Simulation summary

- tetragonal PdPtFe3 (space group P4mm): GGA-PBE (remark: doubtful: it includes the strain energy of another functional's geometry) heat of formation -0.07 eV atom⁻¹
- hexagonal MoSiC2 (space group P63mc), uniaxially strained by +1% along [0001]: GGA-PBEsol cell parameter a 3.081 angstrom, lattice parameter c 11.24 angstrom, D_calc 5.324 g/cm³, mean distance to the closest neighbouring atom 1.932 angstrom, shortest bond length from C to its first coordination sphere 1.873 angstrom, d_max from C to its first coordination shell 2.105 angstrom